Calculated properties

| crystal | case | functional | remark | E$_B$(Rh 3d5/2) (E$_F$ = 0, calibrated to one experimental line) [eV] | Rh 3d5/2 CLS relative to the substrate component [eV] | Rh 3d5/2 initial-state shift vs. the substrate line [eV] | final-state term of ΔE$_B$(Rh 3d5/2) relative to the substrate peak [eV] |
|---|---|---|---|---|---|---|---|
| uncovered (111) face of rhodium | surface Rh atom (bonded to 9 Rh, and to Al of the adsorbate; level with the adsorbate-free surface's top heavy atom; one of 2 alike) beside reacted AlMe2(OiPr) (split into C4H10AlO (on Rh) and CH3 (on Rh)), coverage 1.01 × 10¹⁴ cm⁻² | r2SCAN ΔSCF on r2SCAN+rVV10 geometries | its lab check passed, but had no case like this; other products may be lower | 306.83 | -0.39 | -0.54 | 0.15 |